{"compound": "IrRuZrSc (110) surface", "space_group": "F-43m, cubic", "system": "thickness t = 4.5 Å", "method": "PET-OMAD-S (machine-learned potential)", "surface energy γ [J/m²]": 1.88}
{"compound": "ZrLa₂CaO₆ (11-20) surface", "space_group": "R-3, rhombohedral", "system": "thickness t = 8.9 Å", "method": "MACE-MPA-0 (machine-learned potential)", "surface energy γ [J/m²]": 0.85}
{"compound": "Al₂AuCa (001) surface", "space_group": "Cmcm, orthorhombic", "system": "thickness t = 14.0 Å", "method": "r²SCAN", "surface energy γ [J/m²]": 1.38}
{"compound": "La3NiIn3Ge2", "space_group": "P-62m", "system": "(10-10) surface, 6.5 Å film", "method": "MACE-MPA-0 (machine-learned potential)", "surface energy γ [J/m²]": 0.81}
{"compound": "TlIO₄ (001) surface", "space_group": "I4₁/a, tetragonal", "system": "thickness t = 12.6 Å", "method": "HSE", "surface energy γ [J/m²]": 0.11}
{"compound": "Hf5Fe4Pd", "space_group": "P4/mmm", "system": "(101) surface, 9.1 Å film", "method": "HSE", "remark": "doubtful: it includes the strain energy of another functional's geometry", "surface energy γ [J/m²]": 2.82}
{"compound": "GaZnAgTe₃ (010) surface", "space_group": "Cm, monoclinic", "system": "thickness t = 10.8 Å", "method": "MACE-MPA-0+D3(BJ) (machine-learned potential)", "surface energy γ [J/m²]": 0.40}
{"compound": "PdZnIn4", "space_group": "P4/mmm", "system": "(101) surface, 3.7 Å film", "method": "HSE", "remark": "doubtful: it includes the strain energy of another functional's geometry", "surface energy γ [J/m²]": 0.62}
{"compound": "Pb₈Te (001) surface", "space_group": "I4/mmm, tetragonal", "system": "thickness t = 7.5 Å", "method": "HSEsol", "remark": "doubtful: it includes the strain energy of another functional's geometry", "surface energy γ [J/m²]": 0.42}
{"compound": "In₂CuSe₃Cl (010) surface", "space_group": "Cm, monoclinic", "system": "thickness t = 4.1 Å", "method": "HSE", "surface energy γ [J/m²]": 0.32}
{"compound": "MgHg3ZnTe5", "space_group": "R3m", "system": "(11-20) surface, 6.8 Å film", "method": "MACE-MPA-0+D3(BJ) (machine-learned potential)", "surface energy γ [J/m²]": 0.32}
{"compound": "TiRuCoGe", "space_group": "F-43m", "system": "(110) surface, 6.3 Å film", "method": "PET-OMat-S (machine-learned potential)", "surface energy γ [J/m²]": 1.67}
{"compound": "L12 Rh₃V (111) surface", "system": "thickness t = 4.3 Å", "method": "LDA", "remark": "doubtful: it includes the strain energy of another functional's geometry", "surface energy γ [J/m²]": 2.66}
{"compound": "In₂TaTi₃ (110) surface", "space_group": "P4/mmm, tetragonal", "system": "thickness t = 4.6 Å", "method": "GGA-PBEsol", "surface energy γ [J/m²]": 1.78}
{"compound": "MoW₂Ta (110) surface", "space_group": "F-43m, cubic", "system": "thickness t = 4.5 Å", "method": "EAM (force field)", "surface energy γ [J/m²]": 2.33}
{"compound": "CuIr₄ (101) surface", "space_group": "I4/m, tetragonal", "system": "thickness t = 6.4 Å", "method": "MACE-MPA-0 (machine-learned potential)", "surface energy γ [J/m²]": 2.66}